DFT results

When monoclinic Al2Ba3Ge2 in C2/m, #12 is calculated with r2SCAN meta-GGA, the mean interband ε2 from 800 to 2500 nm is 14.